Calculated properties

GaGeO2N (space group C2/m), carriers: electrons | full matrix elements in PBEsol, on HSE06's bands | electron mobility from full matrix elements: 540 cm²/(V s)
SnAl2ZnAs4 (space group I-42m), carriers: electrons | full matrix elements in PBEsol, on HSE06's bands | electron mobility from full matrix elements: 1500 cm²/(V s)
beryllium diphosphide (space group Pna2_1), carriers: electrons | full matrix elements in PBEsol, on HSE06's bands | electron mobility from full matrix elements: 570 cm²/(V s)
Cd2MgPrCsS5 (space group P3m1), carriers: electrons | full matrix elements in PBEsol, on HSE06's bands | electron mobility from full matrix elements: 130 cm²/(V s)